Calculated properties

Crystal & Space group & Theory & Result \\
\hline
La3GeSi & Pmmn & r2SCAN & rigidity modulus 29.7 GPa; Young's modulus E 74.2 GPa; Poisson's coefficient ν 0.25; density 6.03 g/cm3; modulus of hydrostatic compression 43.3 GPa; universal elastic anisotropy (A_U) 1.7 \\
TiSbS4 & P2/m & r2SCAN+rVV10 & C44 8.3 GPa; C55 11.1 GPa; C66 53.8 GPa; C15 2.9 GPa; C25 -3.3 GPa; C35 0.0 GPa \\
La3Co3In & Cmcm & r2SCAN & cell volume per atom 23.1 Å3/atom \\
heidornite (Na2Ca3B5O8(SO4)2(OH)2Cl) & - & r2SCAN & Cl-site V_zz 2.13 ×10²¹ V/m²; electric field gradient asymmetry η at the chlorine nucleus 0.60; Cl quadrupolar coupling magnitude 4.21 MHz; Cl NQR frequency ν_NQR (highest line) 2.23 MHz \\
YCoRh2Ga4 & R-3m & r2SCAN & Ga 4s orbital occupancy per atom 1.1; gallium 4s band centre (filled states only, Fermi level at zero) -7.18 eV; Ga 4p orbital occupancy per atom 2.2; gallium 4p band centre (filled states only, Fermi level at zero) -3.68 eV \\
Y2Be2FeSi2O10 & P21/c & HSE06 & max. abs. magnetic moment per Fe atom (within atomic spheres) 3.41 Bohr magnetons \\
MgMn5Br12 & C2/m & r2SCAN+U+rVV10 shifted to the HSE06 gap & refractive index along c* at a wavelength of 589 nm 1.94; index of refraction along a at a wavelength of 589 nm 1.99; refractive index at 589 nm for light polarized along b 1.99 \\
Nb2Te4O13 & P-1 & r2SCAN & electron effective mass in a direction tilted 18 degrees from the a axis 1.5 m_e; electron effective mass along an axis tilted 11 degrees from [111] 3.0 m_e \\
ScIr3Al2 & P4/mmm & r2SCAN & unscreened Drude plasma frequency ħω_p 4.23 eV; lowest of the three principal unscreened plasma energies 3.96 eV; first (lowest) plasmon energy 20.59 eV; solar absorptivity of the opaque material 47 %; fraction of daylight transmitted by a 10-nm-thick film 30 %; spectral extent of optical hyperbolicity 0.00 eV \\
Ca2NiRhN2 & Pmmm & r2SCAN & interband ε_2 at 3 eV 5.7; interband ε_2 at 5 eV 3.1 \\
CaRh2In & P4/mmm & r2SCAN & Ca–Rh nearest-neighbor distance 2.83 angstrom; Rh–In nearest-neighbor distance 2.83 angstrom \\
Zr2TiPd4As4 & Pm & r2SCAN & Pd–As nearest-neighbor distance 2.49 angstrom; Ti–As nearest-neighbor distance 2.54 angstrom; Zr–As nearest-neighbor distance 2.75 angstrom \\